[DFT (r2SCAN)] Al5P2As3 [I-4m2, #119], ε_biax = -1% in the (110) plane: volume = 22 Å³/atom
[MS-B86bl] SbTeSe [C2/m, #12]: volume = 32 Å³/atom